First-principles data

compound; space group; functional; result
Zr3O; R32; DFT (r2SCAN); "shear modulus 66.5 GPa; modulus of elasticity in tension 172 GPa; Poisson's ratio 0.30; density 6.69 g/cm^3; incompressibility K 141 GPa; elastic anisotropy index Aᵁ 0.31"
LiCe2GaS5; Cmc21; DFT (r2SCAN); formation energy -1.84 eV atom⁻¹
TiPt9In2 intermetallic; P4/mmm, No. 123; DFT (r2SCAN); "minimum Pt–Pt interatomic distance 2.74 Å; first-neighbor distance r(Ti–Pt) 2.74 Å; first-neighbor distance r(Pt–In) 2.82 Å"
calcium lanthanum tin oxide CaLa2SnO6; R3, No. 146; r2SCAN shifted to the HSE06 gap; "n⊥c (λ = 589 nm) 2.03; index of refraction for c-polarized light (589 nm) 1.96"
C12H12NO2P; P2_1, No. 4; r2SCAN+rVV10; "average Bader charge of C -0.15 e; average Bader charge of H 0.15 e; average Bader charge of P 3.37 e; average Bader charge of O -1.16 e; average Bader charge of N -1.04 e"
TlBe2(BO3)F2; R32, No. 155; r2SCAN shifted to the HSE06 gap+SOC; "photon energy hν at the 1 per micron onset of direct absorption 6.28 eV; calculated absorption onset energy minus bandgap 0.89 eV; photon energy hν at the 10 per micron onset of direct absorption 6.33 eV; direct-transition absorption coefficient α(589 nm) 0.00 per μm; maximum theoretical PV efficiency for a 0.5-micrometer-thick absorber (direct absorption only) 0.0 %"
SrNbO2N; P4mm, No. 99; DFT (r2SCAN); "unsigned quadrupole coupling constant (QCC) of Nb 36.6 MHz; maximum niobium nuclear quadrupole resonance (NQR) frequency 6.10 MHz; EFG tensor eigenvalue Vzz for O 2.26 ×10²¹ V/m²; EFG asymmetry parameter η at the O site 0.94; unsigned quadrupole coupling constant (QCC) of O 1.40 MHz; maximum oxygen nuclear quadrupole resonance (NQR) frequency 0.374 MHz"
Cs2H3AsSeO8; P-1, No. 2; DFT (r2SCAN); "first-neighbor distance r(H–O) 1.00 Å; first-neighbor distance r(As–O) 1.63 Å; first-neighbor distance r(Se–O) 1.63 Å; first-neighbor distance r(Cs–O) 3.03 Å"
Cs2Na(NH2)3; P42/m; DFT (r2SCAN); "average Bader charge of Cs 0.81 e; average Bader charge of Na 0.86 e; average Bader charge of N -1.35 e; average Bader charge of H 0.26 e"
KBiP4O12; P2_1, No. 4; DFT (r2SCAN); "average Bader charge of K 0.89 e; average Bader charge of Bi 2.27 e; average Bader charge of P 3.88 e; average Bader charge of O -1.56 e"
barium yttrium gold sulfide BaYAuS3; Cmcm, No. 63; r2SCAN shifted to the HSE06 gap; "refractive index at 589 nm for light polarized along a 2.72; refractive index at 589 nm for light polarized along b 2.64; index of refraction for c-polarized light (589 nm) 2.73"
Cu5Zn7Ga intermetallic; Imm2, No. 44; DFT (r2SCAN); "width of the hyperbolic region 0.00 eV; mean interband ε″ (800–2500 nm) 82"
Be(IO3)2; C2/c, No. 15; r2SCAN+rVV10; "hull distance 15 meV atom⁻¹; cohesive energy per atom 3.54 eV atom⁻¹; density 4.51 g/cm^3; energy of formation including the spin-orbit interaction -0.867 eV atom⁻¹"
lithium silver fluoride Li3Ag5F8; R-3m, No. 166; DFT (r2SCAN); "4d-projected electron count per Ag site in the occupied bands 9.9; occupied Ag 4d band centre relative to the VBM -2.53 eV; 2p-projected electron count per F site in the occupied bands 5.7; occupied F 2p band centre relative to the VBM -4.68 eV"
yttrium platinum silicide YPtSi; Pnma, No. 62; DFT (r2SCAN); "EFG tensor eigenvalue Vzz for Y 0.67 ×10²¹ V/m²; EFG asymmetry parameter η at the Y site 0.10; EFG tensor eigenvalue Vzz for Si 2.62 ×10²¹ V/m²; EFG asymmetry parameter η at the Si site 0.15"
BaMgZnBi2 intermetallic; P3m1, No. 156; r2SCAN+rVV10; D(EF) 0.005 per eV per atom
BaCaGe; P4/nmm; DFT (r2SCAN); "EFG tensor eigenvalue Vzz for Ba 2.88 ×10²¹ V/m²; EFG asymmetry parameter η at the Ba site 0.00; unsigned quadrupole coupling constant (QCC) of Ba 16.4 MHz; maximum barium nuclear quadrupole resonance (NQR) frequency 8.20 MHz; EFG tensor eigenvalue Vzz for Ca 0.87 ×10²¹ V/m²; EFG asymmetry parameter η at the Ca site 0.00"
CuMnSeS; R3m, No. 160; DFT (r2SCAN); "3d-projected electron count per Cu site in the occupied bands 9.6; centroid of the occupied Cu 3d PDOS (EF = 0) -2.40 eV; 3d-projected electron count per Mn site in the occupied bands 5.3; centroid of the occupied Mn 3d PDOS (EF = 0) -2.82 eV; 4p-projected electron count per Se site in the occupied bands 4.8; centroid of the occupied Se 4p PDOS (EF = 0) -3.07 eV"
CaNiAu intermetallic; Imma, No. 74; DFT (r2SCAN); "C_abs/V of a small sphere in water (400–700 nm) 22 μm²/μm³; C_abs/V of a small sphere in water (700–1350 nm) 4.7 μm²/μm³"
cesium strontium lead fluoride Cs3SrPb2F9; P-3m1, No. 164; DFT (r2SCAN); "me* in the ab plane 2.0 m0; electron effective mass along c 1.6 m0"
Cu3Cr8GeS16; R3m, No. 160; DFT (r2SCAN); D(EF) 0.29 per eV per atom
ordered RuI2.5Br0.5; Amm2, No. 38; r2SCAN+rVV10; "solar absorptance αs (opaque) 69 %; luminous transmittance T_lum for a 10 nm thin film 45 %; width of the hyperbolic region 0.00 eV; mean interband ε″ (800–2500 nm) 2.4"
Sc3PtIn3Sn2 intermetallic; P-62m, No. 189; DFT (r2SCAN); "real part of the relative permittivity at 633 nm 4.3; imaginary part of the dielectric function at 633 nm 22"
Mn3SiO4F2; Pnma; r2SCAN+U; "hole effective mass along b 1.7 m0; hole effective mass along the c axis 9.2 m0"
lanthanum rhodium silicide La2RhSi2; C2/m, No. 12; DFT (r2SCAN); "single-crystal elastic constant C11 91.7 GPa; single-crystal elastic constant C12 61.6 GPa; single-crystal elastic constant C13 43.0 GPa; single-crystal elastic constant C22 149 GPa; single-crystal elastic constant C23 42.5 GPa; single-crystal elastic constant C33 149 GPa"
strontium thorium sulfide SrThS3; Pnma, No. 62; r2SCAN+rVV10; "hole effective mass along a 0.68 m0; hole effective mass along the c axis 1.4 m0; hole effective mass along b 1.6 m0"
Ni2Zn intermetallic; C2/m, No. 12; DFT (r2SCAN); "3d-projected local density of states at the Fermi level per eV per nickel atom 0.72; 3d-projected local density of states at the Fermi level per eV per zinc atom 0.014"
barium hafnium tantalum sulfide Ba2HfTaS6; R-3m, No. 166; DFT (r2SCAN); electronic density of states N(EF) with SO coupling 0.12 per eV per atom
barium indium tin telluride Ba2InSnTe5; Cmc2_1, No. 36; r2SCAN+rVV10; D(EF) 0.30 per eV per atom
Ca3Al3TaSi2O14; P321, No. 150; r2SCAN shifted to the HSE06 gap; "photon energy hν at the 1 per micron onset of direct absorption 6.52 eV; calculated absorption onset energy minus bandgap 0.09 eV; photon energy hν at the 10 per micron onset of direct absorption 6.52 eV; direct-transition absorption coefficient α(589 nm) 0.00 per μm; maximum theoretical PV efficiency for a 0.5-micrometer-thick absorber (direct absorption only) 0.0 %"
orthorhombic HoCrO3; -; r2SCAN+U; "EFG tensor eigenvalue Vzz for Cr 0.91 ×10²¹ V/m²; EFG asymmetry parameter η at the Cr site 0.58; unsigned quadrupole coupling constant (QCC) of Cr 3.29 MHz; maximum chromium nuclear quadrupole resonance (NQR) frequency 1.73 MHz"
SrH2Cl2; C2/m, No. 12; r2SCAN+rVV10 shifted to the HSE06 gap; "refractive index n for 589 nm light polarised almost normal to the a–b plane 1.54; refractive index at 589 nm for light polarized along b 1.59; principal refractive index at 589 nm (5° from a) 1.61"